DFT results

Y₃In (P6₃/mmc, #194); r2SCAN+rVV10; D_calc 5.51 g/cm3; decomposition energy ΔEd (compound minus competing phases) 19 meV atom⁻¹; cohesion energy 4.28 eV per atom; electronic DOS g(EF) 0.77 per eV per atom
MgFeSn₄ (I4/mcm, #140); r2SCAN meta-GGA; D_calc 6.94 g/cm3; decomposition energy ΔEd (compound minus competing phases) 141 meV atom⁻¹; cohesion energy 3.16 eV per atom; electronic DOS g(EF) 0.26 per eV per atom
UCu4Si2 (Cmmm); r2SCAN meta-GGA; D_calc 8.91 g/cm3; decomposition energy ΔEd (compound minus competing phases) 35 meV atom⁻¹; cohesion energy 4.61 eV per atom; electronic DOS g(EF) 0.44 per eV per atom
Ti₅N₄ (I4/m, #87), treated as non-magnetic; r2SCAN meta-GGA; D_calc 5.19 g/cm3; cohesion energy 6.54 eV per atom; electronic DOS g(EF) 0.591 per eV per atom
Cu₂GaGePS₃ (Cm, #8); r2SCAN meta-GGA; D_calc 4.41 g/cm3; decomposition energy ΔEd (compound minus competing phases) 16 meV atom⁻¹; cohesion energy 3.83 eV per atom
CaCu12 (I4/mmm); r2SCAN meta-GGA; D_calc 7.90 g/cm3; decomposition energy ΔEd (compound minus competing phases) 27 meV atom⁻¹; cohesion energy 3.78 eV per atom; electronic DOS g(EF) 0.31 per eV per atom
AgAlGeSe₄ (I4̄, #82); r2SCAN+rVV10; D_calc 5.00 g/cm3; decomposition energy ΔEd (compound minus competing phases) -8 meV atom⁻¹; cohesion energy 3.66 eV per atom
Y₄IrIn (F4̄3m, #216); DFT (PBEsol); D_calc 7.14 g/cm3; decomposition energy ΔEd (compound minus competing phases) -7 meV atom⁻¹; electronic DOS g(EF) 0.73 per eV per atom
B₁₆Se₁₅S (Cm, #8); r2SCAN+D4; D_calc 4.46 g/cm3; decomposition energy ΔEd (compound minus competing phases) 14 meV atom⁻¹
ScCr₆Ge₆ (Amm2, #38); r2SCAN meta-GGA; D_calc 6.66 g/cm3; decomposition energy ΔEd (compound minus competing phases) -7 meV atom⁻¹; cohesion energy 3.88 eV per atom; electronic DOS g(EF) 0.29 per eV per atom
Na₂Ni₂C₁₂O₁₂·2H₂O (P2₁/c, #14); r2SCAN meta-GGA; D_calc 2.53 g/cm3; decomposition energy ΔEd (compound minus competing phases) 144 meV atom⁻¹; cohesion energy 5.46 eV per atom
Sc₆RuTe₂ (P6̄2m, #189); r2SCAN meta-GGA; D_calc 5.23 g/cm3; decomposition energy ΔEd (compound minus competing phases) -8 meV atom⁻¹; cohesion energy 4.68 eV per atom; electronic DOS g(EF) 0.96 per eV per atom
Co₅Ni₂ (C2/m, #12); r2SCAN meta-GGA; D_calc 9.17 g/cm3; decomposition energy ΔEd (compound minus competing phases) 24 meV atom⁻¹; cohesion energy 4.70 eV per atom; electronic DOS g(EF) 0.79 per eV per atom
PuTe₃ (Cmcm, #63); r2SCAN+rVV10; D_calc 8.54 g/cm3; decomposition energy ΔEd (compound minus competing phases) -17 meV atom⁻¹; cohesion energy 3.77 eV per atom; electronic DOS g(EF) 0.40 per eV per atom
NaBiCl₄ (sodium tetrachlorobismuthate) (P2/c, #13); r2SCAN meta-GGA; D_calc 3.63 g/cm3; decomposition energy ΔEd (compound minus competing phases) -8 meV atom⁻¹; cohesion energy 2.90 eV per atom
RbCuF4 (I4/mcm); r2SCAN+U; D_calc 3.65 g/cm3; decomposition energy ΔEd (compound minus competing phases) 63 meV atom⁻¹
Ca₅Al₂Sb₆ (Pbam, #55); r2SCAN meta-GGA; D_calc 4.29 g/cm3; decomposition energy ΔEd (compound minus competing phases) -18 meV atom⁻¹; cohesion energy 3.48 eV per atom [expt.: density 4.26 g/cm³ (Ca5Ga2As6 type, single crystal, directly measured density, not X-ray)]
Ag₇Cd₄ZnSi₄S₁₆ (P1, #1); r2SCANh; D_calc 4.42 g/cm3; decomposition energy ΔEd (compound minus competing phases) 64 meV atom⁻¹
GaVO₃ (P6₃/mmc, #194); r2SCAN+U; D_calc 5.40 g/cm3; decomposition energy ΔEd (compound minus competing phases) 63 meV atom⁻¹
LaSnO (P4/nmm, #129); r2SCAN meta-GGA; D_calc 6.20 g/cm3; decomposition energy ΔEd (compound minus competing phases) 43 meV atom⁻¹; cohesion energy 5.65 eV per atom; electronic DOS g(EF) 0.24 per eV per atom
NaAlTe₂ (I4/mcm, #140); r2SCAN+rVV10; D_calc 4.42 g/cm3; decomposition energy ΔEd (compound minus competing phases) -5 meV atom⁻¹; cohesion energy 3.28 eV per atom
Ho4Tl5 (P63/mcm); r2SCAN meta-GGA; D_calc 11.62 g/cm3; electronic DOS g(EF) 0.52 per eV per atom
wolframite-type scandium orthotantalate; r2SCAN+rVV10; D_calc 6.94 g/cm3; decomposition energy ΔEd (compound minus competing phases) -75 meV atom⁻¹; cohesion energy 7.49 eV per atom
BaPd₂Au₃ (P6/mmm, #191); r2SCAN meta-GGA; D_calc 12.48 g/cm3; decomposition energy ΔEd (compound minus competing phases) -10 meV atom⁻¹; cohesion energy 3.95 eV per atom; electronic DOS g(EF) 0.26 per eV per atom